DFT results

PBE gives CaSrHf₂O₆ (space group Pmm2, no. 25) an atomic volume of 14.3 A^3/atom.